Calculated properties

We ran SevenNet-l3i5+D3(BJ) (machine-learned potential) on ZnMg3O4 [Pm-3m] and found that its energy of mixing from MgO and ZnO in the Fm-3m structure is -4.295 meV/atom.